formula; symmetry; case; functional; remark; surface energy [J/m²]
breithauptite (NiSb); P63/mmc; (11-20) slab, 7.8 Å film; LDA; doubtful: it includes the strain energy of another functional's geometry; 1.24
trigonal MgCdSSe; P3m1; (11-20) slab, 16.7 Å film; r2SCAN; -; 0.46